Computed values

Compound  Symmetry  Method  Remark  Result
TaMo3 intermetallic  Cmmm  r²SCAN  -  ε_2 at 0.5 eV excluding the intraband (Drude) term 28; ε_2 at 0.75 eV excluding the intraband (Drude) term 24; ε_2 at 1 eV excluding the intraband (Drude) term 32; ε_2 at 1.25 eV excluding the intraband (Drude) term 35; ε_2 at 1.5 eV excluding the intraband (Drude) term 34; ε_2 at 2 eV excluding the intraband (Drude) term 23
K2TcI2Cl4  C2/m  r2SCAN+rVV10  -  E_f -1.4 eV/atom
potassium titanium sulfide (KTi3S6)  R-3  r²SCAN  -  theoretical band gap 0.0 eV
barium magnesium germanide (BaMg6Ge2)  P4/mmm  r²SCAN  -  reflectivity for light of wavelength 450 nm 68 %; reflectivity for light of wavelength 550 nm 64 %; reflectivity for light of wavelength 633 nm 67 %; reflectivity for light of wavelength 650 nm 66 %
SrCo2(AsO4)2  R-3  r2SCAN+U  -  electron density-of-states effective mass 0.25 m_0; CB effective density of states at 300 K 3.2e+18 per cm³; separation between the lowest conduction band and the next one of the same spin 2.02 eV; separation between the spin-up and spin-down conduction band minima 0.19 eV; m_h* 16 m_0; effective hole mass for density of states calculations 16 m_0
Yb2Si5N8  Cc  r2SCAN shifted to the HSE06 gap  -  long-wavelength refractive index 2.14; electronic contribution to the dielectric constant 4.56; refractive index at 589 nm 2.29; Δn(λ → ∞) 0.042; birefringence value (Δn) at λ = 589 nm 0.081; direct absorption edge (α = 1 μm⁻¹) 2.29 eV
CrPaSiO6  P-31c  r2SCAN+U  -  magnitude of m_s(Cr) with SOC 2.51 μB
CoPd6Pt intermetallic  C2/m  r²SCAN  -  E_f 0.0 eV/atom
lanthanum magnesium antimonide (La2MgSb4)  P-4m2  r2SCAN+rVV10  metallic, and in good metals electrons carry most of the heat  bulk-to-shear modulus ratio 1.84; longitudinal speed of sound 3.95 km/s; S-wave velocity V_S 2.22 km/s; v_m 2.47 km/s; θ_D 235 K; κ_L,min 0.48 W m⁻¹ K⁻¹
calcium telluride (Ca3Te2)  R-3m  r2SCAN+rVV10  metallic, and in good metals electrons carry most of the heat  bulk-to-shear modulus ratio 1.94; longitudinal speed of sound 3.87 km/s; S-wave velocity V_S 2.14 km/s; v_m 2.39 km/s; θ_D 215 K; κ_L,min 0.42 W m⁻¹ K⁻¹
cerium scandate  Pnma  r2SCAN+U  -  mean Bader charge on cerium atoms 2.12 e; mean Bader charge on scandium atoms 2.07 e; mean Bader charge on oxygen atoms -1.40 e
barium rhodium nitride (Ba3RhN3)  P63/m  HSE06  -  theoretical band gap 0.0 eV
francium indium oxide (FrInO2)  I-42d  HSE06  -  theoretical band gap 3.1 eV
potassium rhodium telluride (KRhTe2)  P-3m1  r2SCAN shifted to the HSE06 gap + spin-orbit coupling  -  ordinary-ray index of refraction at a wavelength of 589 nm 4.39; RI at 589 nm (along c) 2.90
RbMgAlCl6  P-31c  r2SCAN+rVV10 shifted to the HSE06 gap  -  direct absorption edge (α = 1 μm⁻¹) 6.62 eV; theoretical energy difference ΔE (absorption onset minus band gap) 0.09 eV; direct absorption edge (α = 10 μm⁻¹) 7.16 eV; α_direct at λ = 589 nm 0.00 per μm; η_max of an ideal 0.5 μm thick solar cell (direct transitions only) 0.0 %
calcium tantalum niobium oxide (CaTaNbO6)  P-31c  r²SCAN  -  E_f -3.2 eV/atom
Y3Ga3Al intermetallic  C2/m  r²SCAN  -  closest Ga–Ga contact distance 2.57 Å; NN Ga–Al separation 2.58 Å; NN Y–Ga separation 3.02 Å
ZrTi2Ru  P4/mmm  r²SCAN  -  DOS(E_F) 0.88 per eV per atom
ordered Hf0.5Zr0.5Ge  R-3m  HSE06  -  theoretical band gap 0.0 eV
vanadium chromium boride (VCrB4)  Immm  r²SCAN  -  Re(ε) at 633 nm 0.76; imaginary permittivity ε″ at 633 nm 20
scandium hafnium titanium nitride (Sc2HfTiN4)  P2/m  r²SCAN  -  elastic stiffness C11 496 GPa; elastic stiffness C12 118 GPa; elastic stiffness C13 125 GPa; elastic stiffness C22 498 GPa; elastic stiffness C23 125 GPa; elastic stiffness C33 489 GPa
praseodymium magnesium carbide (Pr6Mg23C)  Fm-3m  r²SCAN  -  DOS(E_F) 0.65 per eV per atom
CaMo2Ge2C  P4/mmm  r²SCAN  -  4d orbital population per Mo atom (occupied states) 5.3; mean energy of the filled molybdenum 4d states measured from the Fermi level -2.99 eV; 4s orbital population per Ge atom (occupied states) 1.4; mean energy of the filled germanium 4s states measured from the Fermi level -9.39 eV; 4p orbital population per Ge atom (occupied states) 3.0; mean energy of the filled germanium 4p states measured from the Fermi level -3.37 eV
Li2Sc2Pd2PbSn  P-4m2  r²SCAN  -  NN Pd–Sn separation 2.79 Å; NN Sc–Pd separation 2.79 Å; NN Li–Sc separation 2.81 Å; NN Li–Pb separation 2.85 Å